Simulation summary

Calculations on near-interfacial V_O defect with one H atom added, a-La2O3 on a-SiO2 (d_int = 1.6 Å (in a-SiO2, from interface #1)) with HSE06 hybrid DFT (remark: one site in one model; the defect moves or rebonds away from this site; the passivant doesn't stay bonded at the defect; binding against interstitial H probably comes from the glass's unlike sites, not an attraction; an unsure charge correction; its depth differs with its charge; not checked against measurements) yield a binding energy of H relative to interstitial H at 3.5 Å into the amorphous SiO2, positive for bound, EF at the a-La2O3 midgap of 0.88 eV.